Computed values

Task: estimate the DFT (PBEsol) result for BiSb3O2S4 (Cm) (remark: doubtful: the cell and its end members may not have kept one structure).
Answer: energy of mixing from Bi2OS2 and Sb2OS2 in the Cmc21 structure 4.31 meV/atom